Simulation summary

Q: What does rVV10 give for C₁₂H₁₆Cl₄N₂O₆Pt [P1̄] (remark: without LO-TO splitting)?
A: The highest phonon wavenumber at q = 0 (without LO–TO splitting) is 3500 cm-1.